First-principles data

Within PBEsol, cubic perovskite RbGeI3 is found to have a Voigt-Reuss-Hill Poisson ratio ν_VRH of 0.265, a longitudinal wave speed cL in a polycrystal of 2.879 km/s, a polycrystalline transverse sound velocity of 1.629 km/s and a ΘD (elastic) of 157.7 K.
ScGeSe2I in I-4m2 (-2.4% biaxial strain in the (001) plane) was studied in PW91, where its calculated VBM–CBM gap equals 0.85 eV.
Cd2TiO4 in Pbam (on the lattice of Cd2SnO4) was studied in PBE, where its lowest q = 0 optical phonon frequency ν_opt (minus sign if imaginary) equals -245.3 cm⁻¹.
Within PET-OMAD-S (machine-learned potential), GaBPSb in R3m is found to have a bulk modulus B0 of 87 GPa.
Within LDA, InAuN2 in R-3m is found to have a density of electronic states g(E) within roughly 0.2 eV on either side of the Fermi level of 0.564 states/eV per atom and a mean carrier speed at the Fermi energy of 5.163 10⁵ m/s.
TiRu in Pm-3m (on the lattice of ZrRu) was studied in r2SCAN, where its C44 equals 49.15 GPa, its Voigt-Reuss-Hill Poisson ratio ν_VRH equals 0.204, its longitudinal wave speed cL in a polycrystal equals 5.108 km/s, its polycrystalline transverse sound velocity equals 3.116 km/s and its ΘD (elastic) equals 395.8 K.
Within PBE, Lu5V2C7 in Cmmm is found to have a maximum local spin moment of 0.000 Bohr magnetons.
Within PET-MAD-S 1.6 (machine-learned potential), Hf3TiAl2C2 in P-6m2 is found to have a VRH shear modulus G of 113.2 GPa, a Young's modulus (Voigt–Reuss–Hill average) of 264.4 GPa, a maximum zone-centre phonon frequency ω_max of the modelled cell of 621.5 cm⁻¹, an energy per atom referenced to the P3m1 atomic arrangement of -0.342 meV per atom, a Voigt-Reuss-Hill Poisson ratio ν_VRH of 0.168 and a longitudinal wave speed cL in a polycrystal of 5.706 km/s.
NaLi2H3 in P-3m1 (-1% uniaxial strain along [11-20]) was studied in PBE+D4, where its calculated Eg^dir equals 3.835 eV.
Within GW (G0W0@PBE), LaAlInN3 in P3m1 (on the lattice of YAlInN3) is found to have a calculated Eg^dir of 0.794 eV.
Within PBE, Cu2AlGaO4 in P-3m1 is found to have an average volume per atom of 10.8 Å³ per atom.
Within PBE, Pb3ZrTi2O9 in Cmm2 is found to have an average volume per atom of 14.3 Å³ per atom.
Within PBE, B6AlSb7 in Cm (+2.4% uniaxial strain along [100]) is found to have a longest Sb bond length in the first coordination shell of 2.621 Å and an average transverse strain of -0.526 %.
MoSSe in P-6m2 was studied in PBE+D3(BJ), where its ρ_calc equals 6.205 g/cm³, its avg. NN distance rNN equals 2.464 Å, its lattice parameter a equals 3.211 Å, its lattice parameter c equals 12.41 Å and its Mo-site bond length averaged over the 6 nearest neighbours equals 2.464 Å.
Within PBE, Rh2O3(II)-type In2O3 (-1.5% biaxial strain in the (100) plane, other dimensions held) is found to have an average in-plane normal stress (+ tensile, − compressive) of -5.815 GPa.
Within r2SCAN, Zr3TiO6Se2 in Pm (at 3 GPa) is found to have a longest Ti bond length in the first coordination shell of 2.082 Å and a change in cell volume of -3.051 %.